Computed values

According to PBEsol0, As6 B1 Ga1 In4 (Pm, no. 6) (remark: doubtful: it includes the strain energy of another functional's geometry) has an energy relative to the composition-weighted average of In5BAs6 and Ga5BAs6 in their Pm forms of 7.929 meV atom⁻¹.